Calculated properties

(101) face of α-cristobalite (SiO2) bearing 4.9 single silanols (≡Si–OH) per square nanometre, reaction O-Zr(MeCp)2(OMe)* + NH3 → O-Zr(MeCp)2(NH2)* + MeOH (co-reactant's ligand exchange; following O-H* + Zr(MeCp)2Me(OMe) → O-Zr(MeCp)2(OMe)* + CH4; the grafted Zr is bonded to one O of the surface), calculated in a cell of 1.63 square nanometers
functional: transition-state theory on HSE06-D3(BJ)//r²SCAN+rVV10 with a ωB97M-V cluster correction
remark: r2SCAN+rVV10 missed its lab check on barriers; the products lie above the transition state
common logarithm of the rate coefficient in s⁻¹ for reaction from the adsorbed state at T = 300 °C: 7.7
common logarithm of the rate coefficient in s⁻¹ for reaction from the adsorbed state at T = 400 °C: 8.4

β-Si3N4(0001) (NH2: 6.0 nm⁻², NH: 6.0 nm⁻²), etch step (*N)2(*NH)Si(OCH3) + HCl(g) → (*N)2(*NH)SiCl + CH3OH(g) (HCl replacing OCH3), computational cell spanning 1.50 nm² in the surface plane
functional: transition-state theory on r²SCAN+rVV10
remark: this method missed its lab check on barriers; a higher saddle may lie on the way; a proton is already shared or passed in the adsorbed state; the saddle may be that of another motion
common logarithm of the rate coefficient in s⁻¹ for crossing the barrier from the adsorbed state at 25 °C: -25.8
common logarithm of the rate coefficient in s⁻¹ for crossing the barrier from the adsorbed state at 250 °C: -8.9
common logarithm of the rate coefficient in s⁻¹ for crossing the barrier from the adsorbed state at 600 °C: 0.2

Cl-terminated Ge(001)-(2×1) except at the reaction site, reaction NH3(g) → NH2* + H* (dissociative adsorption) at the two atoms of one dimer (bare Ge and bare Ge), cell cross-section 2.56 nm² parallel to the surface
functional: transition-state theory on HSE06-D3(BJ)//r²SCAN+rVV10 with a ωB97M-V cluster correction
remark: r2SCAN+rVV10 missed its lab check on barriers
log10 of the rate coefficient in s⁻¹ for crossing the barrier out of the adsorbed state at 300 °C: -2.7
log10 of the rate coefficient in s⁻¹ for crossing the barrier out of the adsorbed state at 400 °C: -0.5
log10 of the rate coefficient in s⁻¹ for crossing the barrier out of the adsorbed state at 500 °C: 1.3

dimerized silicon (100)-(2×1) with one Si–H bond per dimer atom, reaction Si-H* + Ge2H6 → Si-GeH3* + GeH4 (ligand exchange on a hydrogen-ended surface; GeH3 = germyl), calculated in a cell of 1.18 square nanometers
functional: transition-state theory on HSE06-D3(BJ)//r²SCAN+rVV10 with a ωB97M-V cluster correction
remark: not checked against measurements
common logarithm of the rate coefficient in s⁻¹ for reaction from the adsorbed state at T = 300 °C: -10.6
common logarithm of the rate coefficient in s⁻¹ for reaction from the adsorbed state at T = 400 °C: -7.1